Computed values

Calculations on the recoil ejection of SiF3 from the surface of (100) face of Si0.5Ge0.5, 2×1 reconstructed and covered with one hydrogen per dimer atom, after gaining 4.9 HF units per square nanometer (SiF3 with 1 Si-Ge bond to the surface given a translational kick straight out along the normal, its Si starting 1.44 Å under the highest atom, in a 1.22 nm² cell at 0 K) with PBEsol on r²SCAN geometries (remark: not checked against measurements) yield a frozen-geometry removal energy E_rem of neutral SiF3 of 3.30 eV.
With RPBE on r²SCAN geometries, we obtain for the recoil ejection of Hf from the surface of (-111) surface of monoclinic HfO2, originally clean, then dosed with 0.8 HF per nm² (kick along the outward normal to Hf, 6 Hf-O and 1 Hf-F bonds to the surface, 1.71 Å below the highest atom, 1.31 nm² cell at 0 K) (remark: not checked against measurements) an unrelaxed removal energy of neutral Hf (all atoms fixed) of 23.49 eV.